First-principles data

At the one-shot HSE06 on r2SCAN+rVV10 orbitals and geometries level, a freestanding HfO2 membrane with (101) faces and 6 cation layers, derived from the tetragonal P42/nmc polymorph (indexed on a 3.6 × 3.6 × 5.2 Å cell, bare, doped with 1 Ta for Hf and 1 N for O per 45 Å² cell, dopants in the outermost cation layer) (remark: the same calculation in r2SCAN+rVV10 missed its lab check; the doped film is only metastable; the doped film is only metastable with the dopants in the middle) shows a segregation energy from the film's middle (negative if favorable) of -0.494 eV per Ta.